DFT results

According to HSE06 ΔSCF, an O atom (bonded to 3 Al at 1.74 to 1.91 Å; 2.8 Å from the defect's centre; 3.2 Å into the amorphous Al2O3 from the interface) at an O vacancy with added N (charge 0; spin moment 1 μB; 5.3 Å into the amorphous Al2O3 from the interface) in a stack of a-Al2O3 on a-In3GaZn2O8 (remark: atoms' shifts narrowly missed their lab check; one small model of the interface; the mean of any spin-split line; includes this model's interface dipole) has an EB − ⟨EB⟩ for O 1s (average taken inside the amorphous In3GaZn2O8 without the defect) of 0.50 eV.
At the r²SCAN ΔSCF on r²SCAN+rVV10 geometries level, an O atom (in F4HOW; bonded to H and W, and to Ga of the surface) of the adsorbed product of the step O-WF5* + H2O → O-WF4(OH)* + HF (earlier: WF6 binds at O-H and loses F as HF) on amorphous InGaZnO4 with 6.9 OH groups/nm² (adsorbed at an areal density of 0.86/nm²) (remark: not checked against measurements; one small patch, and a learned potential made the glass; the surface is metastable, as it has a lower form; the product may have lower forms) shows an EB(O 1s) − EB(O 1s of O bonded to 2 H in gas-phase H2O) of -2.18 eV, an initial-state contribution to the oxygen 1s chemical shift from oxygen with 2 bonded hydrogen neighbours in H2O vapour of 0.93 eV and a screening contribution to the O 1s binding energy shift with respect to O bound to 2 H atoms in gaseous H2O of -3.11 eV.
At the HSE06 ΔSCF level, an O atom (bonded to 2 Si at 1.62 to 1.63 Å with an angle of 123°; 2.1 Å into the amorphous SiO2 from the Si/SiO2 interface at the channel's upper face) in a stack of HfO2/nitrided SiO2 on Si(001) (remark: atoms' shifts narrowly missed their lab check; one small model of the interface) shows a shift in oxygen 1s binding energy from the average for atoms inside the amorphous SiO2 layer atop the channel of -0.26 eV.
According to PBEsol ΔSCF on r²SCAN+rVV10 geometries, an O atom (in CO2; bonded to C) of reacted CO2 (inserted into a surface Si-O bond) on amorphous SiO2 with 4.1 OH groups/nm² (adsorbed at an areal density of 0.69/nm²) (remark: not checked against measurements; one small patch, and a learned potential made the glass; the surface is metastable, as it has a lower form; other products may be lower) has an O 1s core-level shift with respect to C-bound O in gaseous CO2 of -3.05 eV.
At the LAK ΔSCF on r²SCAN geometries level, an O atom (neighbours Zn at 1.93 Å (which has 4 O), In at 2.09 Å (4 O), In at 2.29 Å (5 O), Zn at 2.42 Å (5 O); 2.71 Å from the defect) at an O vacancy (charge +2; the missing O was bonded to 2 In and 1 Ga; nearest metals In at 2.2 Å, Ga at 2.7 Å, Zn at 2.7 Å, In at 2.7 Å and Zn at 3.0 Å) in amorphous In-Ga-Zn oxide (In:Ga:Zn = 2:1:1) (remark: not checked against measurements; a learned potential made the glass; without the cell's charged background, about 0.2 eV higher per unit of positive charge) shows a core-electron binding energy shift ΔCEBE of O 1s from the O mean in the defect-free film of 0.32 eV.
At the RPBE ΔSCF on r²SCAN+rVV10 geometries level, an O atom (in ClMoO2; bonded to Mo, and to Cu of the surface; one of 2 alike) of the adsorbed product of the step MoO2Cl2 → MoO2Cl* + Cl* on bare Cu(111) (coverage 1.14 per nm²) (remark: not checked against measurements; the product may have lower forms) shows an O 1s binding energy shift relative to O bonded to Mo in gas-phase MoO2Cl2 (work function of the adsorbate-free surface added) of -3.55 eV.
According to HSE06 ΔSCF on r²SCAN geometries, an O atom (of a hydroxyl; neighbours Zn at 2.08 Å (which has 5 O), In at 2.27 Å (6 O), In at 2.32 Å (6 O); H at 0.971 Å; 0.97 Å from the defect) at interstitial H (charge +1; as a hydroxyl; nearest metals Zn at 2.4 Å, In at 2.5 Å, In at 2.8 Å, Ga at 2.9 Å and Zn at 2.9 Å) in amorphous indium gallium zinc oxide with an atomic ratio of In:Ga:Zn = 1:3:2 (remark: a learned potential made the glass; without the cell's charged background, about 0.2 eV higher per unit of positive charge) has a core-electron binding energy shift ΔCEBE of O 1s from the O mean in the defect-free film of 1.62 eV.
At the r²SCAN ΔSCF level, an O atom (neighbours Ga at 1.78 Å (which has 4 O), Zn at 1.91 Å (4 O), Zn at 1.93 Å (4 O); 2.27 Å from the defect) at an O vacancy holding one H (charge +1; as H on metal; the missing O was bonded to 2 Ga and 1 Zn; nearest metals Ga at 1.8 Å, Zn at 2.0 Å, Ga at 2.5 Å, Zn at 3.1 Å and Ga at 3.3 Å) in amorphous GaZnO_x (Ga/Zn = 2/1) (remark: not checked against measurements; a learned potential made the glass; without the cell's charged background, about 0.2 eV higher per unit of positive charge) shows a core-electron binding energy shift ΔCEBE of O 1s from the O mean in the defect-free film of -0.31 eV.
At the LAK ΔSCF on r²SCAN geometries level, an O atom (neighbours Zn at 2.00 Å (which has 4 O), In at 2.08 Å (5 O), In at 2.10 Å (6 O), Zn at 2.39 Å (5 O); 2.55 Å from the defect) at an O vacancy holding two H (charge 0; as two H on metals; the missing O was bonded to 2 In and 2 Zn; nearest metals Zn at 1.9 Å, In at 2.1 Å, In at 2.2 Å, Zn at 3.0 Å and Zn at 3.3 Å) in amorphous InZnO_x (In/Zn = 1/2) (remark: not checked against measurements; a learned potential made the glass) shows a core-electron binding energy shift ΔCEBE of O 1s from the O mean in the defect-free film of -0.41 eV.
According to r²SCAN ΔSCF on HSE06 geometries, an O atom (bonded to 2 Al at 1.92 to 1.96 Å and 2 Hf at 2.03 to 2.75 Å; 0.1 Å into the orthorhombic HfO2 from the interface) in a stack of interface model of orthorhombic HfO2(100) on a-Al2O3 (remark: atoms' shifts narrowly missed their lab check; one small model of the interface) has an O 1s core-electron binding-energy shift ΔEb against the site-averaged value inside orthorhombic HfO2 of 0.13 eV.
According to HSE06 ΔSCF on r²SCAN geometries, an O atom (of a hydroxyl; neighbours Zn at 1.93 Å (which has 4 O), Ga at 1.99 Å (5 O); H at 0.991 Å; 0.99 Å from the defect) at interstitial H (charge -1; as a hydroxyl; nearest metals Zn at 2.3 Å, Zn at 2.3 Å, Ga at 2.5 Å, Ga at 2.8 Å and In at 3.0 Å) in amorphous indium gallium zinc oxide with an atomic ratio of In:Ga:Zn = 1:1:2 (remark: a learned potential made the glass; metals trap two of the electrons, and in HSE06 such forms are almost never as stable as charge +1; without the cell's charged background, about 0.2 eV higher per unit of positive charge) has a core-electron binding energy shift ΔCEBE of O 1s from the O mean in the defect-free film of 0.43 eV.
At the r²SCAN ΔSCF level, an O atom (bonded to 1 Ti at 1.90 Å and 2 Hf at 2.02 to 2.04 Å; 1.8 Å into the monoclinic HfO2(001) from the electrode's outer plane) in a stack of monoclinic HfO2(001) between Ti3AlC(001) electrodes (remark: atoms' shifts narrowly missed their lab check; one small model of the interface; the stack's own moments are left out; the shift's zero is unsure by a few tenths of an eV) shows an O 1s core-level shift with respect to the mean binding energy 3–5.5 Å from the metal in m-HfO2(001) of -0.72 eV.
According to PBEsol ΔSCF on HSE06 geometries, an O atom (bonded to 2 Al at 1.69 to 1.74 Å with an angle of 130°; 3.0 Å from the defect's centre; 1.2 Å into the amorphous Al2O3 from the interface at the N face (000-1) of Al0.25Ga0.75N) at an O vacancy (charge +2; 3.9 Å into the amorphous Al2O3 from the interface at the N face (000-1) of Al0.25Ga0.75N) in a stack of Al2O3-covered Al0.25Ga0.75N(0001) (remark: atoms' shifts narrowly missed their lab check; one small model of the interface; the glass has partly ordered; includes a wider rearrangement of the stack; atoms move off their sites) has an EB − ⟨EB⟩ for O 1s (average taken inside the amorphous Al2O3 without the defect) of -0.71 eV, an initial-state component of the O 1s binding-energy shift, referenced to the average peak position inside the pristine a-Al2O3 of -0.44 eV and a total minus initial-state O 1s BE shift, both measured from the mean line inside the amorphous Al2O3 with the defect absent of -0.27 eV.
According to HSE06 ΔSCF on r²SCAN geometries, an O vacancy in hafnon (HfSiO4) (charge 0, atom: O with 1 Si at 1.65 Å and 2 Hf at 2.12 to 2.22 Å, 2.4 Å from the defect) (remark: such values missed their lab check) has an O 1s core-level binding energy shift from the defect-free crystal of 0.21 eV.
At the PBEsol ΔSCF on r²SCAN geometries level, a defect pair of a C-on-Si antisite and an O dopant on a C site in 4H-SiC (4H polytype, charge +2, on the Si site with 4 C at 1.88 to 1.89 Å and the C site with 4 Si at 1.88 to 1.90 Å, atom: O with 3 Si at 1.84 Å, part of the defect) (remark: such values missed their lab check) shows an O 1s core-level binding energy shift relative to substitutional O on the C site in charge state +2 of -0.39 eV.
According to HSE06 ΔSCF on r²SCAN geometries, a C dopant on an O site in monoclinic HfO2 in P2_1/c, monoclinic (charge +4, on the O site with 3 Hf at 2.04 to 2.14 Å, atom: O with 1 C at 1.31 Å and 3 Hf at 2.22 to 2.59 Å, 1.3 Å from the defect) (remark: such values missed their lab check) has an oxygen 1s core-electron binding energy minus its value at the same site in the defect-free lattice of 4.16 eV and a ΔEB(O 1s) relative to the perfect-crystal O site average of 3.90 eV.
According to r²SCAN ΔSCF, an O atom (neighbours Ga at 1.88 Å (which has 5 O), Zn at 1.93 Å (4 O), In at 2.06 Å (5 O)) in amorphous indium gallium zinc oxide with an atomic ratio of In:Ga:Zn = 1:1:4 (pristine, quenched model 1) (remark: not checked against measurements; a learned potential made the glass) has a core-electron binding energy shift ΔCEBE of O 1s from the O mean in the defect-free film of -0.27 eV.
At the HSE06 ΔSCF on r²SCAN geometries level, O on N's site next to Si on N's site in β-Si3N4 in P63/m (charge 0, on the N site with 3 Si at 1.73 to 1.74 Å, atom: O with 3 Si at 1.70 to 1.92 Å, part of the defect) (remark: such values missed their lab check) shows an O 1s core-level binding energy shift relative to substitutional O on the N site in charge state +1 of -1.08 eV.
According to HSE06 ΔSCF on r²SCAN geometries, an O atom (neighbours Ga at 1.86 Å (which has 4 O), In at 2.13 Å (5 O), In at 2.21 Å (5 O); 2.43 Å from the defect) at an O vacancy (charge +2; the missing O was bonded to 3 In and 1 Ga; nearest metals In at 2.2 Å, Ga at 2.3 Å, In at 2.3 Å, In at 2.8 Å and Ga at 3.1 Å) in amorphous InGaO_x (In/Ga = 3/1) (remark: not checked against measurements; a learned potential made the glass; without the cell's charged background, about 0.2 eV higher per unit of positive charge) has a core-electron binding energy shift ΔCEBE of O 1s from the O mean in the defect-free film of 0.60 eV.
According to HSE06 ΔSCF, an O atom (bonded to 2 Si at 1.62 to 1.67 Å with an angle of 129°; 1.9 Å from the defect's centre; 5.2 Å into the amorphous Si4O5N2 from the interface) at a Si dangling bond (backed by two N and one O) with added F (charge 0; 4.1 Å into the amorphous Si4O5N2 from the interface) in a stack of Si4O5N2/Si(001) (remark: atoms' shifts narrowly missed their lab check; one small model of the interface) has a XPS binding-energy shift of O 1s from the same atom's defect-free value of 0.32 eV.
At the r²SCAN ΔSCF on HSE06 geometries level, an O atom (bonded to 4 Al at 1.86 to 2.05 Å; 5.2 Å from the defect's centre; 5.2 Å into the amorphous Al2O3 from the interface) at an O vacancy (charge +2; 5.8 Å into the amorphous Al2O3 from the interface) in a stack of Al2O3 film on a cation-terminated (001) In0.5Ga0.5As substrate (remark: atoms' shifts narrowly missed their lab check; one small model of the interface; the alloy is an ordered stand-in; atoms move off their sites) shows an EB − ⟨EB⟩ for O 1s (average taken inside the amorphous Al2O3 without the defect) of 1.55 eV.
At the PBEsol ΔSCF on HSE06 geometries level, an O atom (bonded to 1 Si at 1.55 Å; 2.9 Å from the defect's centre; 3.7 Å into the amorphous SiO2 from the interface) at a Si dangling bond (backed by three O) with added O (charge -1; 3.0 Å into the amorphous SiO2 from the interface) in a stack of SiO2/Si(001) (remark: atoms' shifts narrowly missed their lab check; one small model of the interface; a bond of the stack has broken) shows a XPS binding-energy shift of O 1s from the same atom's defect-free value of -3.86 eV, an O 1s binding-energy shift excluding final-state screening, vs. the same atom with no defect of -3.05 eV and a core-hole screening contribution to the O 1s shift with respect to the same atom in the absence of the defect of -0.81 eV.
According to HSE06 ΔSCF, an O atom (bonded to 3 Al at 1.73 to 1.93 Å; 2.2 Å from the defect's centre; 2.3 Å into the amorphous Al2O3 from the interface) at an O vacancy (charge +2; 0.4 Å into the amorphous Al2O3 from the interface) in a stack of a-Al2O3 on a-InGaZnO4 (remark: atoms' shifts narrowly missed their lab check; one small model of the interface; includes a wider rearrangement of the stack; atoms move off their sites) has a XPS binding-energy shift of O 1s from the same atom's defect-free value of 0.86 eV.
According to HSE06 ΔSCF on r²SCAN geometries, interstitial O in monoclinic ZrO2 in P21/c (charge 0, on the O site with 3 Zr at 2.05 to 2.16 Å, atom: O with 1 O at 1.48 Å and 3 Zr at 2.20 to 2.39 Å, part of the defect) (remark: such values missed their lab check) has a ΔEB(O 1s) relative to the perfect-crystal O site average of 2.46 eV.
At the PBEsol ΔSCF on r²SCAN geometries level, a defect pair of a Si dopant on an Al site and an O vacancy in sapphire (Al2O3) (charge +1, atom: O with 1 Si at 1.80 Å and 3 Al at 1.89 to 2.06 Å, 1.8 Å from the defect) (remark: such values missed their lab check) shows an O 1s core-level binding energy shift from the defect-free crystal of 0.55 eV.
According to HSE06 ΔSCF on r²SCAN geometries, an Au dopant on a Hf site in ZrHfO4 in Pc, monoclinic (polar orthorhombic phase, Hf and Zr in alternate (001) planes, charge -3, atom: O with 1 Au at 2.02 Å, 2 Zr at 2.05 to 2.50 Å, 1 Hf at 2.19 Å and 2 O at 2.44 to 2.48 Å, 2.0 Å from the defect) (remark: such values missed their lab check) has an oxygen 1s core-electron binding energy minus its value at the same site in the defect-free lattice of -0.23 eV and a ΔEB(O 1s) relative to the perfect-crystal O site average of -0.47 eV.
At the PBEsol ΔSCF on r²SCAN+rVV10 geometries level, an O atom (in CO2; bonded to C) of reacted CO2 (inserted into a surface Si-Si bond) on Si(100)-(2×1), with one H on each dimer atom (coverage 0.85 per nm²) (remark: not checked against measurements; other products may be lower; less sure, as electrons probably drifted into a level that the hole pulls down) shows an O 1s core-level shift with respect to C-bound O in gaseous CO2 of -5.70 eV.
According to RPBE ΔSCF on r²SCAN+rVV10 geometries, an O atom (in CO; bonded to C) of reacted COS (split into CO (on Ir) and S (on Ir)) on (2×2)-O_fcc/Ir(111) at θ_O = 0.25 (adsorbed at an areal density of 0.98/nm²) (remark: not checked against measurements; other products may be lower) has an O 1s binding energy shift relative to O bonded to C in gas-phase COS (work function of the adsorbate-free surface added) of -2.67 eV.
According to HSE06 ΔSCF, an O atom (bonded to 3 Al at 1.76 to 1.83 Å; 2.4 Å from the defect's centre; 3.8 Å into the amorphous Al2O3 from the interface) at an O vacancy (charge +2; 3.1 Å into the amorphous Al2O3 from the interface) in a stack of amorphous ZrO2 on amorphous Al2O3 (remark: atoms' shifts narrowly missed their lab check; one small model of the interface; includes a wider rearrangement of the stack; atoms move off their sites; the defect has rebonded away from its first site; includes this model's interface dipole) has an EB − ⟨EB⟩ for O 1s (average taken inside the amorphous ZrO2 without the defect) of 1.92 eV.
At the PBEsol ΔSCF on r²SCAN geometries level, a vacancy of O in anatase TiO2 in I41/amd (charge +2, atom: O with 3 Ti at 1.83 to 2.05 Å, 2.4 Å from the defect) (remark: such values missed their lab check) shows an O 1s core-level binding energy shift from the defect-free crystal of 0.71 eV.
At the r²SCAN ΔSCF level, an O atom (of a hydroxyl; neighbours Ga at 1.85 Å (which has 4 O), Zn at 2.18 Å (5 O); H at 0.972 Å; 0.97 Å from the defect) at interstitial H (charge +1; as a hydroxyl; nearest metals Ga at 2.4 Å, Zn at 2.5 Å, Ga at 3.1 Å, In at 3.2 Å and Zn at 3.7 Å) in amorphous indium gallium zinc oxide with an atomic ratio of In:Ga:Zn = 3:2:1 (remark: a learned potential made the glass; without the cell's charged background, about 0.2 eV higher per unit of positive charge) shows a core-electron binding energy shift ΔCEBE of O 1s from the O mean in the defect-free film of 1.94 eV.
According to HSE06 ΔSCF on r²SCAN+rVV10 geometries, an O atom (in ClMoO2; bonded to Mo, and to Si of the surface) of reacted MoO2Cl2 (split into ClMoO2 (on Ge and Si) and Cl (on Si)) on bare Si0.5Ge0.5(100), with buckled dimers (p(2×2)) (coverage 0.82 per nm²) (remark: not checked against measurements; one random arrangement of the alloy; other products may be lower; less sure, as electrons probably drifted into a level that the hole pulls down) has an O 1s core-level shift with respect to Mo-bound O in gaseous MoO2Cl2 of -2.56 eV.